formula & space group & system & functional & remark & specific surface energy [J/m^2] \\
\hline
CrB-type calcium monosilicide & - & (001) slab, slab thickness = 5.8 Å & GGA-PBEsol & - & 1.03 \\
LaTiGe$_{2}$ & Cmcm, orthorhombic & (001) slab, slab thickness = 4.1 Å & SevenNet-l3i5 (machine-learned potential) & - & 1.07 \\
TiNbCu2 & P2/m & (001) surface, 8.8 Å film & PET-OMat-S (machine-learned potential) & - & 1.89 \\
NbP (niobium monophosphide) & I4$_{1}$md, tetragonal & (110) slab, slab thickness = 4.7 Å & GGA-PBEsol & - & 2.30 \\
CeCu2Ge2(100) surface & I4/mmm & d_slab = 6.2 Å & MACE-MPA-0 (machine-learned potential) & - & 1.29 \\
Ga$_{3}$Al$_{2}$AsSb$_{4}$ & Imm2, orthorhombic & (100) slab, slab thickness = 8.6 Å & GGA-PBE & doubtful: it includes the strain energy of another functional's geometry & 0.48 \\
CdHgSe$_{2}$ & P3m1, trigonal & (11-20) slab, slab thickness = 6.6 Å & MACE-MPA-0+D3(BJ) (machine-learned potential) & - & 0.36 \\
rhombohedral lanthanum aluminum oxide & R-3c, rhombohedral & (11-20) slab, slab thickness = 5.4 Å & PET-OMat-S (machine-learned potential) & - & 1.03 \\